Simulation summary

cubic ZnAl₅S₈ [F-43m, cubic] was studied in r²SCAN+SOC (remark: doubtful), where its density of states N(E) averaged over approximately EF ± 0.4 eV equals 0.153 states/eV per atom.

Within mBEEF, trigonal MnFe₂Co₄Pd₂ [P3m1, trigonal] is found to have a density of states N(E) averaged over approximately EF ± 0.4 eV of 0.743 states/eV per atom, a spin polarization P close to the Fermi level of -55.39 % and a maximum local spin moment of 3.289 Bohr magnetons.

Within r²SCAN+SOC, an Au atom occupying a Pd lattice site in tetragonal La₂Ir₃PdAl₄ [P-4m2, tetragonal] (1-in-4 replacement) is found to have a density of states N(E) averaged over approximately EF ± 0.4 eV of 0.613 states/eV per atom.

A Si atom occupying a C lattice site in antiperovskite Ti₃AlC (1-in-8 replacement) was studied in r²SCAN+SOC, where its density of states N(E) averaged over approximately EF ± 0.4 eV equals 0.690 states/eV per atom.

A neutral Ge monovacancy (next to 1 Ni and 6 Pt) in orthorhombic RuPt₄NiGe₄ [Amm2, orthorhombic] (30-atom supercell) was studied in GGA-PBEsol, where its density of states N(E) averaged over approximately EF ± 0.4 eV equals 0.472 states/eV per atom.

Within GGA-PBEsol, a Ni atom occupying a Si lattice site in tetragonal SrMg₂Ir₄Si₄ [I-42m, tetragonal] (1-in-12 replacement) is found to have a density of states N(E) averaged over approximately EF ± 0.4 eV of 0.412 states/eV per atom.

Within r²SCAN, a Sr atom occupying a Hf lattice site in hexagonal dihafnium sulfide [P6₃/mmc, hexagonal] (1-in-16 replacement) is found to have a density of states N(E) averaged over approximately EF ± 0.4 eV of 0.318 states/eV per atom.

Within SG4, Zr4Pt2Pd2Al3Ga [Imm2] is found to have a density of states N(E) averaged over approximately EF ± 0.4 eV of 0.636 states/eV per atom.

Within HSE, monoclinic Sc₈Ag₃AuHg₂Al₂ [Cm, monoclinic] is found to have a density of states N(E) averaged over approximately EF ± 0.4 eV of 0.523 states/eV per atom and an energy of mixing ΔE_mix (reference states: Sc₄Ag₂HgAl and Sc₄Au₂HgAl, both in space group R-3m) of -1.724 meV per atom.

Within GGA-PBEsol, CoRu3Ag6Cu6 [Pm] is found to have a density of states N(E) averaged over approximately EF ± 0.4 eV of 0.730 states/eV per atom, a spin polarization P close to the Fermi level of -14.18 %, a maximum local spin moment of 1.593 Bohr magnetons and an energy of mixing ΔE_mix (reference states: Co₂Ag₃Cu₃ and Ru₂Ag₃Cu₃, both in space group R-3m) of 4.303 meV per atom.

Within GGA-PBEsol, an As atom occupying an O lattice site in tetragonal spinel nickel rhodite (1-in-16 replacement) is found to have a density of states N(E) averaged over approximately EF ± 0.4 eV of 0.641 states/eV per atom, a spin polarization P close to the Fermi level of -39.18 %, a total magnetic moment per cell of 6.821 Bohr magnetons and a maximum local spin moment of 1.316 Bohr magnetons.

A Ga atom occupying a Pt lattice site (next to 3 Cu and 9 Pt) in hexagonal Pt₆Pd₂Cu [P-6m2, hexagonal] (x_Ga = 16.7%) was studied in HSE, where its density of states N(E) averaged over approximately EF ± 0.4 eV equals 0.688 states/eV per atom.

Within BEEF-vdW, orthorhombic Sc₆Ru₃Ir₂ [Immm, orthorhombic] is found to have a density of states N(E) averaged over approximately EF ± 0.4 eV of 0.593 states/eV per atom and an energy of mixing ΔE_mix (reference states: Sc₆Ir₅ and Sc₆Ru₅, both in space group Immm) of 3.429 meV per atom.

Within r²SCAN, neutral N at an interstitial site in tetragonal UCoAs₂ [P4/nmm, tetragonal] (32-atom supercell) (remark: doubtful) is found to have a density of states N(E) averaged over approximately EF ± 0.4 eV of 0.649 states/eV per atom, a spin polarization P close to the Fermi level of -22.16 %, a total magnetic moment per cell of 2.465 Bohr magnetons and a maximum local spin moment of 1.987 Bohr magnetons.

Within TASK, a Ca atom occupying a Zr lattice site (8-fold site) in Mn5Si3-type Zr₅Si₃ (x_Ca = 10%) is found to have a density of states N(E) averaged over approximately EF ± 0.4 eV of 0.449 states/eV per atom.

Within r²SCAN+SOC, a Hf atom occupying a W lattice site in tetragonal VWCr₂ [P4/mmm, tetragonal] (1-in-8 replacement) (remark: doubtful: the average over energy may be far from the value at the Fermi level itself, and can even change the other way) is found to have a density of states N(E) averaged over approximately EF ± 0.4 eV of 0.686 states/eV per atom.

Within r²SCAN, a neutral Ti-on-Cr antisite defect in tetragonal Ti₂CrRh [P4/mmm, tetragonal] (32-atom supercell) is found to have a density of states N(E) averaged over approximately EF ± 0.4 eV of 0.758 states/eV per atom.

Within GGA-PBEsol, monoclinic Ti₄V₂PdAu [Pm, monoclinic] is found to have a density of states N(E) averaged over approximately EF ± 0.4 eV of 0.998 states/eV per atom and an energy of mixing ΔE_mix (reference states: Ti₂VAu and Ti₂VPd, both in space group Ama2) of 0.248 meV per atom.

Within r²SCAN+SOC, a Zn atom occupying an Al lattice site (8-fold site) in rhombohedral HfNi₄Al₃ [R-3m, rhombohedral] (1-in-12 replacement) is found to have a density of states N(E) averaged over approximately EF ± 0.4 eV of 0.509 states/eV per atom.

Within HSE, neutral interstitial N in monoclinic Zr₄BN₂ [P2₁/m, monoclinic] (28-atom supercell) is found to have a density of states N(E) averaged over approximately EF ± 0.4 eV of 0.275 states/eV per atom.

Within GGA-PBEsol, a Li atom occupying a Zn lattice site (site 1 of 2) in hexagonal Cu₁₃Zn₃ [P-6m2, hexagonal] (1-in-9 replacement) is found to have a density of states N(E) averaged over approximately EF ± 0.4 eV of 0.289 states/eV per atom.

Within GGA-PBEsol, a Te atom occupying a S lattice site (next to 1 Ag and 3 In) in orthorhombic AIS [Pmn2₁, orthorhombic] (1-in-16 replacement) is found to have a density of states N(E) averaged over approximately EF ± 0.4 eV of 0.074 states/eV per atom.

Within rVV10, orthorhombic W₂MoVS₈ [Imm2, orthorhombic] (remark: doubtful) is found to have a density of states N(E) averaged over approximately EF ± 0.4 eV of 0.297 states/eV per atom.

Within HSE, a neutral Si vacancy in Co6BSi2 [P-62m] (27-atom cell) is found to have a density of states N(E) averaged over approximately EF ± 0.4 eV of 0.171 states/eV per atom, a spin polarization P close to the Fermi level of -3.72 %, a total magnetic moment per cell of 26.99 Bohr magnetons and a maximum local spin moment of 1.796 Bohr magnetons.